Simulation summary

Crystal & Space group & Method & Result \\
\hline
KCaReO$_5$ (potassium calcium rhenium oxide) & Cmcm & r²SCAN & ρ 4.61 g/cm3; atomization energy per atom 5.41 eV/atom \\
Sc-Co-Ga compound Sc$_9$Co$_3$Ga$_4$ & Pm$\bar{3}$m & r²SCAN & ρ 4.86 g/cm3; decomposition energy ΔE$_d$ (compound minus competing phases) 109 meV per atom; atomization energy per atom 4.27 eV/atom; Fermi-level density of states 0.97 per eV per atom \\
Ge2MoN4 & P63/mmc & r²SCAN & ρ 6.15 g/cm3; decomposition energy ΔE$_d$ (compound minus competing phases) -51 meV per atom; atomization energy per atom 5.00 eV/atom \\
Ni$_3$Ga$_2$Sb (nickel gallium antimonide) & P6/mmm & LDA & ρ 8.53 g/cm3; decomposition energy ΔE$_d$ (compound minus competing phases) 72 meV per atom; Fermi-level density of states 0.57 per eV per atom \\